Computed values

[PET-OMAD-S (machine-learned potential)] Zn2ScPd3 (space group P4/mmm): C44 = 57.29 GPa, VRH Poisson's ratio = 0.390
[PBEsol] In2B4As3Bi3 (space group No. 156), same cell size and shape as In2B4As3Sb3: calculated band gap Eg = 0.00 eV
[HISS] InPd2Cu (space group No. 225), same cell size and shape as HfPd2In (remark: without LO-TO splitting): highest optical phonon frequency at Γ = 132 cm^-1
[AM05] Ca4MgAg (space group P4/mmm): E_form = -0.10 eV per atom
[r²SCAN] MgCd5Se3Te3 (space group No. 156) (remark: without LO-TO splitting): highest optical phonon frequency at Γ = 303 cm^-1
[HSE06] Al2AuNb (space group No. 123), (100) in-plane biaxial strain of +2%, no out-of-plane cell relaxation: calculated band gap Eg = 0.00 eV
[MS-PBEl] Co3Fe2Ge (space group No. 164), ε_[0001] = -3%, uniaxial: density of states within about 0.2 eV of the Fermi energy = 0.401 states/eV per atom, near-EF spin polarization = -17.90 %, max. atomic spin moment ms = 2.967 Bohr magnetons
[HSE06] Cu2IrFe (space group No. 99) (remark: not the ground state): min. optical phonon freq. at Γ (imag. as negative) = 99.91 cm^-1